Formula; Symmetry; Functional; Computed lowest direct bandgap including spin-orbit interaction [eV]
AcBrN2O6; C2/c; r2SCAN meta-GGA; 3.33